Calculated properties

1. V_N–O complex near the Al2O3/Al0.25Ga0.75N(0001) interface, distance from interface 1 1.5 Å, within Al0.25Ga0.75N, (0001) Ga-face in contact with Al2O3: HSE06 (remark: one site in one model; the defect moves or rebonds away from this site; not checked against measurements) detachment energy of oxygen as a free atom, with the charge state staying at +1 7.27 eV, energy gain on capture of a neutral O atom from vacuum (Fermi level at the centre of the Al0.25Ga0.75N gap, positive if exothermic) 7.27 eV, binding energy with respect to free atomic oxygen for a Fermi level at the Al0.25Ga0.75N conduction-band edge (positive means favourable) 7.27 eV
2. N vacancy with added O near the Si3N4/Si(001) interface, d_int = 0.3 Å (in a-Si3N4, from interface #1): r2SCAN (remark: one site in one model; a nearby site is lower; a lower state of another sort isn't counted; the defect moves or rebonds away from this site; includes a wider rearrangement of the stack; its depth differs with its charge; not checked against measurements) detachment energy of oxygen as a free atom, with the charge state staying at +1 10.88 eV